First-principles data

According to PW91, TiZrBa₂O₆ in Pmm2, No. 25 (4 GPa) has a calculated direct gap Eg,dir of 2.705 eV.

At the PBEsol level, In2GaAlN4 in Pm shows a calculated direct gap Eg,dir of 0.643 eV.

At the GFN1-xTB (tight binding) level, SnSi₅C₆ in C2, No. 5 (20 GPa) shows a calculated direct gap Eg,dir of 1.912 eV.

According to HSE06, MgCuP in Pnma has a calculated direct gap Eg,dir of 1.447 eV.

According to PBE0@PBE, W2SSe3 in Pmn21 (-2.25% biaxial strain in the (001) plane, other dimensions held) has a calculated direct gap Eg,dir of 2.119 eV.

According to MS2, Al₂AsSb in P3m1, No. 156 has a calculated direct gap Eg,dir of 0.908 eV.

According to SCAN, Se3Cl2 in P21/c (-2.4% uniaxial strain along [100]) has a calculated direct gap Eg,dir of 1.859 eV.

At the SCAN level, MoWO₆ in Imma, No. 74 (ε_biax = +1% in the (100) plane, all other strains zero) shows a calculated direct gap Eg,dir of 0.441 eV.